titanite-type CaGe2O5 (space group C2/c), at 12 GPa by GLLB-SC -> direction-averaged hole mass mh (harmonic mean) 2.730 m_e
Pb2MgSe3 (space group Immm), +3% biaxial strain in the (001) plane, other dimensions held by r2SCAN -> direction-averaged hole mass mh (harmonic mean) 0.238 m_e, strain-induced change in total energy 17.22 meV/atom, ⟨σ∥⟩ (tension positive) 3.276 GPa
Na4ZnP2 (space group R-3m) by SOGGA -> direction-averaged hole mass mh (harmonic mean) 0.805 m_e
wurtzite magnesium telluride (space group P63mc), +5.4% shear strain between [1-100] and [11-20] by r2SCAN -> direction-averaged hole mass mh (harmonic mean) 0.569 m_e, strain-induced change in total energy 4.026 meV/atom, shear stress 0.708 GPa
Zn2CdPb4STe6 (space group Cm) by r2SCAN -> direction-averaged hole mass mh (harmonic mean) 0.475 m_e
Pb4CdSe3Te2 (space group R-3m) by r2SCAN -> direction-averaged hole mass mh (harmonic mean) 0.240 m_e
C2H7N3O2 (space group P-1), at 3 GPa by r2SCAN+rVV10 (remark: doubtful) -> direction-averaged hole mass mh (harmonic mean) 2.747 m_e
Cs2LiYI6 (space group Fm-3m), +2% uniaxial strain along [110] by TASK (remark: doubtful) -> direction-averaged hole mass mh (harmonic mean) 1.056 m_e
ZnSnO3 (space group R-3c) by r2SCAN -> direction-averaged hole mass mh (harmonic mean) 2.155 m_e
Pb3Cd2S5 (space group I4/mmm), +1.5% biaxial strain in the (100) plane by r2SCAN+rVV10 -> direction-averaged hole mass mh (harmonic mean) 0.239 m_e, strain-induced change in total energy 3.767 meV/atom, ⟨σ∥⟩ (tension positive) 1.657 GPa
ordered Ba0.5Sr0.5Cl2 (space group P4/mmm) by TASK (remark: doubtful) -> direction-averaged hole mass mh (harmonic mean) 1.244 m_e
Mg4WTe3O16 (space group C2), -3% biaxial strain in the (001) plane, other dimensions held by PBEsol (remark: doubtful) -> direction-averaged hole mass mh (harmonic mean) 7.047 m_e
BaHfSb2O8 (space group C2/m), on the lattice of BaHfAs2O8 by LAK (remark: doubtful) -> direction-averaged hole mass mh (harmonic mean) 2.574 m_e
Li2HgSiSSe3 (space group Cm) by optB88-vdW+U (remark: doubtful) -> direction-averaged hole mass mh (harmonic mean) 1.076 m_e
C6N4 (tetracyanoethylene) (space group P21/c) by PBEsol+D3(BJ) (remark: doubtful) -> direction-averaged hole mass mh (harmonic mean) 2.188 m_e
NaCdI3 (space group R-3), +2% biaxial strain in the (0001) plane by PBEsol -> direction-averaged hole mass mh (harmonic mean) 1.330 m_e, strain-induced change in total energy 2.478 meV/atom, ⟨σ∥⟩ (tension positive) 0.613 GPa
SrTlO6I (space group P312) by r2SCAN (remark: doubtful: two programs disagree under PBEsol) -> direction-averaged hole mass mh (harmonic mean) 5.711 m_e
Li2CsICl2 (space group I-42m) by r2SCAN (remark: doubtful) -> direction-averaged hole mass mh (harmonic mean) 4.139 m_e
C34H24Te2 (space group C2/c) by rVV10 -> direction-averaged hole mass mh (harmonic mean) 1.168 m_e
K2NiF4-type Ca2SiO4 (space group I4/mmm), at 16 GPa by r2SCAN -> direction-averaged hole mass mh (harmonic mean) 1.039 m_e
ordered Sr0.5Ca0.5SnO3 (space group Pmn21) by PBEsol -> direction-averaged hole mass mh (harmonic mean) 2.593 m_e
C (carbon) (space group C2/m), +1% uniaxial strain along [100] by r2SCAN -> direction-averaged hole mass mh (harmonic mean) 0.503 m_e, strain-induced change in total energy 2.069 meV/atom, σ (uniaxial, tension positive) 11.21 GPa [observed: C (diamond, Fd-3m): hole mass 1.1 m_e (single crystal, effective mass from Hall data, natural p-type, Hall measurements)]
ordered In0.2Al0.8As0.8Sb0.2 (space group R3m), +1% biaxial strain in the (0001) plane by PBEsol -> direction-averaged hole mass mh (harmonic mean) 0.206 m_e, strain-induced change in total energy 2.063 meV/atom, ⟨σ∥⟩ (tension positive) 1.312 GPa
2H-MoTe2 (space group P63/mmc) by SCAN (remark: doubtful) -> direction-averaged hole mass mh (harmonic mean) 1.419 m_e